intermetallic AuInAg (R-3m) was studied in PBEsol, where its density equals 10.83 g/cm³, its mean distance to the nearest neighbour equals 2.733 Å, its lattice constant a equals 4.693 Å, its lattice constant c equals 20.25 Å and its mean distance from the Ag site to its 4 nearest neighbours equals 2.810 Å.
Within HSE06, the barium magnesium oxide Ba₃MgO₄ (Pm-3m) is found to have a density of 5.456 g/cm³, a mean distance to the nearest neighbour of 2.670 Å, a lattice constant a of 5.340 Å, a mean distance from Mg to its 6 nearest neighbours of 2.670 Å and a mean distance from Ba to its 6 nearest neighbours of 2.670 Å.
Within r2SCAN, the zinc aluminum hafnium oxide ZnAl₂HfO₆ (R3) is found to have a density of 6.739 g/cm³, a mean distance to the nearest neighbour of 1.906 Å, a lattice constant a of 5.041 Å, a lattice constant c of 13.23 Å and a mean distance from the Hf site to its 6 nearest neighbours of 2.099 Å.
Within r2SCAN, the cobalt platinum nitride Co₃PtN (Pm-3m) is found to have a density of 11.78 g/cm³, a mean distance to the nearest neighbour of 2.052 Å, a lattice constant a of 3.789 Å and a mean distance from the Co site to its 2 nearest neighbours of 1.895 Å.
Within r2SCAN, the sodium silver chloride NaAgCl₆ (R-3) is found to have a density of 2.878 g/cm³, a mean distance to the nearest neighbour of 2.435 Å, a lattice constant a of 6.168 Å, a lattice constant c of 18.05 Å and a mean distance from the Cl site to its first shell of neighbours of 2.368 Å.
Within r²SCAN+D3(BJ), Ti₄Nb₄SeS₃ (I4mm) is found to have a density of 6.025 g/cm³, a mean distance to the nearest neighbour of 2.539 Å, a lattice constant a of 4.688 Å, a lattice constant c of 18.52 Å, a mean distance from Se to its 5 nearest neighbours of 2.610 Å and a mean distance from S to its 5 nearest neighbours of 2.501 Å.
Cu₂CdSiSeTe₃ (Cm) was studied in r2SCAN, where its density equals 5.706 g/cm³, its mean distance to the nearest neighbour equals 2.484 Å, its lattice constant a equals 8.536 Å, its lattice constant b equals 8.568 Å, its lattice constant c equals 7.157 Å and its β of the conventional cell equals 125.8 °.
Within r2SCAN, PtIrNi2Al4 (Pmm2) is found to have a density of 9.867 g/cm³, a mean distance to the nearest neighbour of 2.496 Å, a lattice constant a of 2.932 Å, a lattice constant b of 4.201 Å, a lattice constant c of 8.371 Å and a mean distance from the Pt site to its 14 nearest neighbours of 2.757 Å.
Within r2SCAN, Fe₂BC (Amm2) is found to have a density of 6.708 g/cm³, a mean distance to the nearest neighbour of 1.915 Å, a lattice constant a of 2.769 Å, a lattice constant b of 3.152 Å, a lattice constant c of 7.628 Å and a mean distance from the Fe site to its 7 nearest neighbours of 2.230 Å.
intermetallic CoNi₃ (I4/mmm) was studied in r2SCAN, where its density equals 9.250 g/cm³, its mean distance to the nearest neighbour equals 2.453 Å, its lattice constant a equals 3.469 Å, its lattice constant c equals 7.013 Å and its mean distance from the Ni site to its 12 nearest neighbours equals 2.462 Å.
the calcium cadmium zinc selenide CaCd₂ZnSe₄ (R3m) was studied in r2SCAN, where its density equals 4.670 g/cm³, its mean distance to the nearest neighbour equals 2.600 Å, its lattice constant a equals 4.304 Å, its lattice constant c equals 42.97 Å and its mean distance from the Ca site to its 4 nearest neighbours equals 2.783 Å.
Y₂AsTe (R-3m) was studied in r2SCAN, where its density equals 5.853 g/cm³, its mean distance to the nearest neighbour equals 2.938 Å, its lattice constant a equals 4.199 Å, its lattice constant c equals 21.20 Å and its mean distance from the As site to its 6 nearest neighbours equals 2.870 Å.
Within r2SCAN, Cu2MnSiS3Te (Cm) (remark: not the ground state) is found to have a density of 4.442 g/cm³, a mean distance to the nearest neighbour of 2.271 Å, a lattice constant a of 7.839 Å, a lattice constant b of 7.789 Å, a lattice constant c of 6.516 Å and a β of the conventional cell of 125.4 °.
Within r²SCAN+D3(BJ), Nb₃ZrS₅Te₃ (P3m1) is found to have a density of 5.562 g/cm³, a mean distance to the nearest neighbour of 2.579 Å, a lattice constant a of 3.542 Å, a lattice constant c of 25.08 Å and a mean distance from the Nb site to its first shell of neighbours of 2.491 Å.
Within r2SCAN, La₃As₂O (Immm) is found to have a density of 6.359 g/cm³, a mean distance to the nearest neighbour of 2.858 Å, a lattice constant a of 4.109 Å, a lattice constant b of 5.991 Å, a lattice constant c of 12.36 Å and a mean distance from the O site to its 6 nearest neighbours of 2.827 Å.
Cu2SiSe2Te (Imm2) was studied in r2SCAN, where its density equals 5.444 g/cm³, its mean distance to the nearest neighbour equals 2.369 Å, its lattice constant a equals 4.007 Å, its lattice constant b equals 11.74 Å, its lattice constant c equals 5.716 Å and its mean distance from the Si site to its 4 nearest neighbours equals 2.438 Å.